Simulation summary

Within a mean-field microkinetic model on optB88-vdW//rev-vdW-DF2 (worse than guessing on published processes), thermal ALD of Ni on Ni(111) from Ni(acac)2, then O2 (doses: 10 Pa for 2 s then 100 Pa for 10 s, with 5 s purges, acac: acetylacetonate) (remark: this model missed its lab check; the growth of metal is probably false, as such processes give oxides; the model has no sink for the precursor's carbon, so any that stays limits growth; no sign that the precursor is stable; saturation is unsure, as dense layers rebuild the surface) is found to have a maximum ALD window temperature in a 50–400 °C scan of 400 °C.

thermal Ru ALD (precursor: Ru(DMPD)2, reactant gas: HCOOH, substrate: Ru(10-15)) (doses: 10 Pa for 2 s then 100 Pa for 10 s, with 5 s purges, dmpd: 2,4-dimethylpentadienyl) was studied in a mean-field microkinetic model on rev-vdW-DF2 (worse than guessing on published processes) (remark: this model missed its lab check; every site acts as a step edge in the model; the precursor already loosens a ligand as it lands; the model has no sink for the precursor's carbon, so any that stays limits growth; no sign that the precursor is stable; the precursor may go on decomposing, so the real window may end far lower; the film may be impure), where its maximum ALD window temperature in a 50–400 °C scan equals 400 °C.

thermal (plasma-free) ALD of Mo on Mo(321), Mo(C$_{6}$H$_{6}$)$_{2}$ + O$_{2}$ chemistry (doses: 10 Pa for 2 s then 100 Pa for 10 s, with 5 s purges) was studied in a mean-field microkinetic model on RPBE//rev-vdW-DF2 (worse than guessing on published processes) (remark: this model missed its lab check; the growth of metal is probably false, as such processes give oxides; every site acts as a step edge in the model; the precursor already loosens a ligand as it lands; the model has no sink for the precursor's carbon, so any that stays limits growth; no sign that the precursor is stable; saturation is unsure, as dense layers rebuild the surface; near this end, the outcome rests on a by-product's vapour pressure, which is very unsure; near this end, the lack of growth may be false, as a ligand can't leave in the model; near this end, a gap in growth may be false, as a full layer can jam in the model), where its maximum ALD window temperature in a 50–400 °C scan equals 350 °C.